DFT results

When monoclinic Ta₃Ru₃P₂ in Pm, No. 6 is calculated with PBEsol, the electronic DOS in a window of about ±0.2 eV centered on the Fermi energy is 0.409 states/eV per atom. We ran r2SCAN+rVV10 on cubic MgPt in Pm3̄m, No. 221 and found that its electronic DOS in a window of about ±0.2 eV centered on the Fermi energy is 0.467 states/eV per atom and its average band velocity magnitude at E_F is 7.051 10⁵ m/s. When TaW2Ge3Si3 in Cm is calculated with PET-OMAD-S (machine-learned potential), the average volume per atom is 14 Å3/atom. We ran PBEsol on LiLaIn6 in P4/mmm and found that its lowest optical phonon frequency at Γ (imaginary shown as negative) is 53.80 1/cm. We ran GW (G0W0@PBEsol) on cubic potassium antimonide (fixed K₃Bi cell) and found that its calculated lowest direct band-gap energy E_dir is 1.256 eV. Experimentally, K3Sb (cubic, Fm-3m) has a band gap of 1.4 eV (p-type photocathode). We ran PET-OMat-S (machine-learned potential) on monoclinic YInGaP₃ in C2/m, No. 12 and found that its enthalpy of formation is -0.4 eV atom⁻¹. When trigonal VMoN₂ in P3̄m1, No. 164 (uniaxial strain ∥ [0001]: +1%) is calculated with PBEsol, the electronic DOS in a window of about ±0.2 eV centered on the Fermi energy is 0.471 states/eV per atom, the average band velocity magnitude at E_F is 5.009 10⁵ m/s, the strain-induced change in total energy is 2.064 meV atom⁻¹ and the uniaxial stress σ (positive in tension) is 7.451 GPa. When trigonal zinc silicon nitride in P3m1, No. 156 (under 1.5 GPa pressure) is calculated with PET-OMAD-S (machine-learned potential) (remark: without LO-TO splitting), the ω_max(Γ) is 1006 1/cm. We ran vdW-DF-cx on Mg5Zn2Se7 in Immm and found that its calculated lowest direct band-gap energy E_dir is 0.822 eV. We ran MACE-MPA-0 (machine-learned potential) on WTaC2 in P4/mmm and found that its c44 is 120.3 GPa, its Poisson's ratio ν_H in the Hill approximation is 0.322, its longitudinal acoustic velocity (polycrystalline average) is 6.386 km s⁻¹, its transverse acoustic velocity v_T in polycrystalline form is 3.272 km s⁻¹ and its Θ_D (elastic) is 493.6 K. When trigonal W₂S₃Se in P3m1, No. 156 is calculated with PBE+D3(BJ), the average volume per atom is 18 Å3/atom. When gamma-copper(I) iodide in F4̄3m, No. 216 is calculated with RPBE+U, the hole eff. mass (directional harmonic avg.) is 0.514 m_e. In the lab, it shows a hole mass of 1.4 m_e (γ). We ran PBE+D3(BJ) on trigonal Sn₂SSe₃ in P3̄m1, No. 164 (biaxial ε_∥ = -0.5%, (0001) plane) and found that its average volume per atom is 25 Å3/atom. We ran PBEsol on tetragonal AuAg₉In₂ in P4/mmm, No. 123 and found that its average volume per atom is 17 Å3/atom. We ran GLLB-SC on BaCd2P2 in P-3m1 (+1.6% biaxial strain in the (0001) plane) and found that its hole eff. mass (directional harmonic avg.) is 0.209 m_e. We ran PET-OMAD-S (machine-learned potential) on monoclinic AgCu₄As₃S₄ in Pm, No. 6 (remark: without LO-TO splitting) and found that its ω_max(Γ) is 363 1/cm.